Simulation summary

Y2Ni7Al12 (P-6, No. 174) / r2SCAN / absorption of a small sphere in water (400 to 700 nm) 14 μm²/μm³ / absorption of a small sphere in water (700 to 1350 nm) 5.6 μm²/μm³
Dy3Tl5 (Cmcm, No. 63) / r2SCAN / absorption of a small sphere in water (400 to 700 nm) 15 μm²/μm³ / absorption of a small sphere in water (700 to 1350 nm) 4.2 μm²/μm³
La3Rh4Al7 (C2/m) / r2SCAN / absorption of a small sphere in water (400 to 700 nm) 18 μm²/μm³ / absorption of a small sphere in water (700 to 1350 nm) 4.4 μm²/μm³
TaFe2Zn (Fm-3m) / r2SCAN / absorption of a small sphere in water (400 to 700 nm) 12 μm²/μm³ / absorption of a small sphere in water (700 to 1350 nm) 4.8 μm²/μm³
Pd3Pt2Au3 (Immm, No. 71) / r2SCAN / absorption of a small sphere in water (400 to 700 nm) 18 μm²/μm³ / absorption of a small sphere in water (700 to 1350 nm) 3.6 μm²/μm³
Ta2W3Mo (Cmmm, No. 65) / r2SCAN / absorption of a small sphere in water (400 to 700 nm) 12 μm²/μm³ / absorption of a small sphere in water (700 to 1350 nm) 4.3 μm²/μm³
AgCuPSe4 (I-4) / r²SCAN+rVV10 / absorption of a small sphere in water (400 to 700 nm) 6.2 μm²/μm³ / absorption of a small sphere in water (700 to 1350 nm) 8.1 μm²/μm³
CaLaMgAg (P4mm, No. 99) / r2SCAN / absorption of a small sphere in water (400 to 700 nm) 27 μm²/μm³ / absorption of a small sphere in water (700 to 1350 nm) 6.2 μm²/μm³
TiPd2Au2 (C2/m, No. 12) / r2SCAN / absorption of a small sphere in water (400 to 700 nm) 8.4 μm²/μm³ / absorption of a small sphere in water (700 to 1350 nm) 3.5 μm²/μm³
IrPt2Zn3 (Cmmm) / r2SCAN / absorption of a small sphere in water (400 to 700 nm) 18 μm²/μm³ / absorption of a small sphere in water (700 to 1350 nm) 5.1 μm²/μm³
Ba2Ag3AuSb4 (P-4m2) / r²SCAN+rVV10 / absorption of a small sphere in water (400 to 700 nm) 14 μm²/μm³ / absorption of a small sphere in water (700 to 1350 nm) 10 μm²/μm³
Pd6Cu2Zn (C2/m) / r2SCAN / absorption of a small sphere in water (400 to 700 nm) 18 μm²/μm³ / absorption of a small sphere in water (700 to 1350 nm) 3.7 μm²/μm³
Hf3Ni (Pm-3n, No. 223) / r2SCAN / absorption of a small sphere in water (400 to 700 nm) 14 μm²/μm³ / absorption of a small sphere in water (700 to 1350 nm) 4.3 μm²/μm³
Ag8Ga6Sn (R-3, No. 148) / r2SCAN / absorption of a small sphere in water (400 to 700 nm) 10 μm²/μm³ / absorption of a small sphere in water (700 to 1350 nm) 2.1 μm²/μm³
TiBe2 (Fd-3m, No. 227) / r2SCAN / absorption of a small sphere in water (400 to 700 nm) 16 μm²/μm³ / absorption of a small sphere in water (700 to 1350 nm) 5.5 μm²/μm³
Ca4Y3ScSe8 (R-3m, No. 166) / r2SCAN / absorption of a small sphere in water (400 to 700 nm) 11 μm²/μm³ / absorption of a small sphere in water (700 to 1350 nm) 30 μm²/μm³
Ba2AgGe (P21/m, No. 11) / r2SCAN / absorption of a small sphere in water (400 to 700 nm) 22 μm²/μm³ / absorption of a small sphere in water (700 to 1350 nm) 7.1 μm²/μm³
TiPdZn (I4mm, No. 107) / r2SCAN / absorption of a small sphere in water (400 to 700 nm) 14 μm²/μm³ / absorption of a small sphere in water (700 to 1350 nm) 3.5 μm²/μm³
Cs3AgSn2Cl9 (P-3m1) / r²SCAN+rVV10 / absorption of a small sphere in water (400 to 700 nm) 8.3 μm²/μm³ / absorption of a small sphere in water (700 to 1350 nm) 5.0 μm²/μm³
SrCoP (P4/nmm, No. 129) / r²SCAN+rVV10 / absorption of a small sphere in water (400 to 700 nm) 30 μm²/μm³ / absorption of a small sphere in water (700 to 1350 nm) 9.7 μm²/μm³
LaYTeS (R3m) / r²SCAN+rVV10 / absorption of a small sphere in water (400 to 700 nm) 22 μm²/μm³ / absorption of a small sphere in water (700 to 1350 nm) 7.8 μm²/μm³
Y2Rh2In3 (C2/m) / r2SCAN / absorption of a small sphere in water (400 to 700 nm) 17 μm²/μm³ / absorption of a small sphere in water (700 to 1350 nm) 7.0 μm²/μm³
La3AuIn2 (P4/mmm, No. 123) / r2SCAN / absorption of a small sphere in water (400 to 700 nm) 20 μm²/μm³ / absorption of a small sphere in water (700 to 1350 nm) 5.1 μm²/μm³
UNi2Ge2 (I4/mmm, No. 139) / r2SCAN / absorption of a small sphere in water (400 to 700 nm) 18 μm²/μm³ / absorption of a small sphere in water (700 to 1350 nm) 6.2 μm²/μm³
YZrAu6 (Pmm2, No. 25) / r2SCAN / absorption of a small sphere in water (400 to 700 nm) 19 μm²/μm³ / absorption of a small sphere in water (700 to 1350 nm) 6.0 μm²/μm³
Ba6Ag5 (Immm, No. 71) / r2SCAN / absorption of a small sphere in water (400 to 700 nm) 26 μm²/μm³ / absorption of a small sphere in water (700 to 1350 nm) 16 μm²/μm³
C14 ZrV2 / r2SCAN / absorption of a small sphere in water (400 to 700 nm) 11 μm²/μm³ / absorption of a small sphere in water (700 to 1350 nm) 3.8 μm²/μm³
Ni12GaAs3 (P4/mmm, No. 123) / r2SCAN / absorption of a small sphere in water (400 to 700 nm) 18 μm²/μm³ / absorption of a small sphere in water (700 to 1350 nm) 2.2 μm²/μm³
Cu3Ga (Pm-3m, No. 221) / r2SCAN / absorption of a small sphere in water (400 to 700 nm) 24 μm²/μm³ / absorption of a small sphere in water (700 to 1350 nm) 2.1 μm²/μm³
FeNi6Pd (P4/mmm, No. 123) / r2SCAN / absorption of a small sphere in water (400 to 700 nm) 13 μm²/μm³ / absorption of a small sphere in water (700 to 1350 nm) 3.6 μm²/μm³
Ba2PdGe3 (Fmmm, No. 69) / r2SCAN / absorption of a small sphere in water (400 to 700 nm) 14 μm²/μm³ / absorption of a small sphere in water (700 to 1350 nm) 8.0 μm²/μm³
Ba2Zn3In4Sn (P-4m2, No. 115) / r2SCAN / absorption of a small sphere in water (400 to 700 nm) 13 μm²/μm³ / absorption of a small sphere in water (700 to 1350 nm) 5.9 μm²/μm³